{"compound": "Si2 Ti1", "space_group": "#63", "system": "germanium diffusing by the vacancy mechanism, on Si's site, paired with a vacancy of Si, axes a < c < b", "method": "PBEsol on r2SCAN geometries", "remark": "the same calculation in r2SCAN missed its lab check", "activation energy of diffusion at a fixed vacancy concentration [eV]": 0.65}